compound & symmetry & case & measured & functional & remark & result \\
\hline
tetragonal La3AgN3 & P4/mmm, No. 123 & - & - & HSE06 & without LO-TO splitting & highest Γ-point phonon frequency 538 cm^-1 \\
rutile SnO2 & P4_2/mnm, No. 136 & under uniaxial strain of +0.8% in the [110] direction & unstrained SnO2 (rutile, P42/mnm): band gap = 3.5 eV & HISS & - & calculated smallest valence-to-conduction band gap at the same k-point 4.336 eV; E_strain 0.867 meV/atom; uniaxial stress (tension positive) 3.161 GPa \\
orthorhombic Cs4Sn2Cl4IBr3 & Amm2, No. 38 & - & - & r²SCAN & - & volumetric mass density 3.709 g/cc; mean nearest-neighbour distance 3.107 Å; lattice parameter along the a axis 7.885 Å; lattice constant b 7.884 Å; unit-cell edge length c 18.40 Å; average of the 6 shortest interatomic distances from the Sn site 2.865 Å \\
2H-WS2 & P6_3/mmc, No. 194 & +2.4% shear, axes [11-20] and [1-100] & - & MVS & doubtful & electron band mass 0.55 m₀ \\